We ran r2SCAN on HSE06 geometries on Y on Al's site next to Y on Al's site in alpha-Al2O3 (R-3c) (charge -1, spin 1/2, about C1 symmetry, nucleus: Al with 6 O at 1.81 to 1.99 Å, 4.73 Å from the atom with the most spin) and found that its ²⁷Al quadrupolar coupling constant is -4.81 MHz and its spin density integrated over the atom's Voronoi cell is 0.009 electrons.
We ran harmonic transition-state theory on RPBE//rev-vdW-DF2 on the H-elimination step cyclo[CH(O)CH2CH2CHCHCH2CH2CH]* → cyclo[CCH(O)CH2CH2CHCHCH2CH2]* + H* on an Rh(100) slab and found that its log10 k_f(200 °C) in s⁻¹ is 12.6, its log10 k_f(300 °C) in s⁻¹ is 12.7, its log10 k_f(400 °C) in s⁻¹ is 12.8 and its log₁₀(k_−1/s⁻¹), reverse step, per site with θ = 1 for each reacting adsorbate, T = 300 °C is 6.7.
When an O atom (in C5HF6O2; bonded to C, and to 2 Y of the surface) of reacted hexafluoroacetylacetone (enol) (split into C5HF6O2 (on Y) and H (on O)) on clean (111) facet of bixbyite-structured Y2O3 (surface concentration Γ = 0.52 nm⁻²) is calculated with r2SCAN ΔSCF on r2SCAN+rVV10 geometries (remark: its lab check passed, but had no case like this; other products may be lower; less sure, as electrons probably drifted into a level that the hole pulls down), the BE(O 1s) relative to E_vac of the surface prior to adsorption (single-line experimental calibration) is 537.43 eV, the oxygen 1s core-electron binding energy shift (ΔCEBE) from the same level in the substrate is 3.62 eV and the relaxation contribution to the O 1s chemical shift with respect to the substrate peak is 0.60 eV.
We ran HSE06 on the (B(Si) + C(Si)) complex in 4H-SiC (4H polytype, charge 0, spin 1/2, on the quasi-cubic site of Si and the quasi-cubic site of Si, about C1 symmetry, nucleus: Si with 4 C at 1.87 to 1.90 Å, 1.9 Å from the atom with the most spin) and found that its spin density integrated over the atom's Voronoi cell is 0.006 electrons, its s-orbital spin population in the atom's PAW sphere is -0.004 electrons, its atomic p spin population ρ_p (PAW sphere) is -0.009 electrons and its d contribution to the site's PAW-sphere spin magnetisation is 0.010 electrons.
When the ligand transfer Cl* + Hdmae → dmae* + HCl (dmae = 2-dimethylaminoethoxide), which hands dmae to a top Ni atom (originally bonded to 5 Cl) on (10-14)-oriented NiCl2 surface (surface unit cell of 1.44 nm²) is calculated with transition-state theory on HSE06-D3(BJ)//r2SCAN+rVV10 (remark: r2SCAN+rVV10 missed its lab check on barriers; a higher saddle may lie on the way; a lower path may exist; the barrier may be largely the molecule's release from another site), the lg(k/s⁻¹) at 150 °C, reactant already adsorbed is -5.8, the lg(k/s⁻¹) at 250 °C, reactant already adsorbed is -2.2 and the lg(k/s⁻¹) at 350 °C, reactant already adsorbed is 0.2.
When Pt/Ti(0001) (single adatom, B step, triangular microfacet) is calculated with transition-state theory on RPBE with PBEsol's prefactor (remark: the same calculation in r2SCAN+rVV10 missed its lab check on barriers), the interlayer mass-transport rate per path, hopping mechanism, downward, at 25 °C is 7.4e-10 s⁻¹, the interlayer mass-transport rate per path, hopping mechanism, downward, at 100 °C is 1.5e-05 s⁻¹, the interlayer mass-transport rate per path, hopping mechanism, downward, at 250 °C is 1.2 s⁻¹ and the interlayer mass-transport rate per path, hopping mechanism, downward, at 400 °C is 640 s⁻¹.
We ran ωB97X-D3(BJ) on the saddle point for the gas-phase GeHF3 + HF → GeF4 + H2 protonolysis reaction (on the singlet potential energy surface) and found that its breaking Ge–H bond length is 1.77 Å, its Mayer bond order of the breaking Ge–H bond is 0.48, its breaking H–F bond length is 1.23 Å, its Mayer bond order of the breaking H–F bond is 0.34, its incipient Ge–F bond distance is 1.93 Å and its Mayer bond index for the forming Ge-F bond is 0.58.
When GaAs (F-43m) with Sc replacing 1.56% of the Ga atoms (3.4×10²⁰ cm⁻³) (neutral dopants in a periodic supercell, undoped r2SCAN lattice parameters, without SOC) is calculated with TASK on r2SCAN geometries (remark: the same calculation in HSE06 missed its lab check), the computed doping-induced band gap change between the host-like band edges is 0.057 eV.